DFT results

W6MoN7 (space group Cm, no. 8), uniaxial ε_[010] = +1%, ε_⊥ = 0 by DFT-PBE => mean distance to the nearest neighbour 2.183 Å, shortest distance from N to its first shell of neighbours 2.149 Å, longest distance from N to its first shell of neighbours 2.259 Å